Computed values

GeO5Ru2 (space group Pmn21, orthorhombic) / r2SCAN meta-GGA / magnetization M 0.00 Bohr magnetons per atom
RuSi3 (space group I4/mmm, tetragonal) / r2SCAN meta-GGA / magnetization M 0.00 Bohr magnetons per atom
BaCdSbCl (space group P4/nmm) / r2SCAN meta-GGA / magnetization M 0.00 Bohr magnetons per atom
NiSnSb2S6 (space group Pnnm) / r²SCAN+rVV10 / magnetization M 0.00 Bohr magnetons per atom
O6RuW (space group P21, monoclinic) / r²SCAN+rVV10 / magnetization M 0.00 Bohr magnetons per atom
ScTi14FeC15H (space group I-4m2) / DFT (PBEsol) / magnetization M 0.04 Bohr magnetons per atom
Bi2GeS5 (space group R-3m, rhombohedral) / r²SCAN+rVV10 / magnetization M 0.00 Bohr magnetons per atom
Fe8Mn3O16 (space group Ama2, orthorhombic) / r²SCAN+U / magnetization M 0.48 Bohr magnetons per atom
MgTe3Zr (space group I41/amd, tetragonal) / r²SCAN+rVV10 / magnetization M 0.00 Bohr magnetons per atom
Cu2GeO4 (space group P42/mcm, tetragonal) / r²SCAN+U / magnetization M 0.00 Bohr magnetons per atom
As6Co5FeGa6O18Sr12 (space group C222, orthorhombic) / DFT (PBEsol) (remark: the magnetic order is undecided) / magnetization M 0.02 Bohr magnetons per atom
Ba2Ru2Sb4Zn (space group Cmcm, orthorhombic) / r2SCAN meta-GGA / magnetization M 0.00 Bohr magnetons per atom
Cu6MgO8 (space group Fm-3m, cubic) / r2SCAN meta-GGA (remark: the magnetic order is undecided) / magnetization M 0.13 Bohr magnetons per atom
Al2MgSe4 (space group P-3m1, trigonal) / r²SCAN+rVV10 / magnetization M 0.00 Bohr magnetons per atom
BeCo6Si12 (space group Cm, monoclinic) / r2SCAN meta-GGA / magnetization M 0.00 Bohr magnetons per atom
CuMnOSe (space group Pmmn, orthorhombic) / r²SCAN+rVV10 (remark: the magnetic order is undecided) / magnetization M 0.00 Bohr magnetons per atom
CuGaS3Zn (space group C222, orthorhombic) / r2SCAN meta-GGA / magnetization M 0.00 Bohr magnetons per atom
Ge5OSe4 (space group Pnma, orthorhombic) / r²SCAN+rVV10 / magnetization M 0.00 Bohr magnetons per atom
GaMoN4Zn2 (space group Pmn21, orthorhombic) / r2SCAN meta-GGA / magnetization M 0.00 Bohr magnetons per atom
ZrPtGe (space group Pnma) / r²SCAN+D4 / magnetization M 0.00 Bohr magnetons per atom
Ga2HgS2 (space group P63/mmc, hexagonal) / r²SCAN+rVV10 / magnetization M 0.00 Bohr magnetons per atom
Fe2Rh (space group Pmma, orthorhombic) / r2SCAN meta-GGA / magnetization M 2.33 Bohr magnetons per atom
ErZrSbO5 (space group P-1) / r2SCAN meta-GGA (remark: 4f moments left out) / magnetization M 0.00 Bohr magnetons per atom
Na3FeAs2 (space group Ibam) / r²SCANh / magnetization M 0.00 Bohr magnetons per atom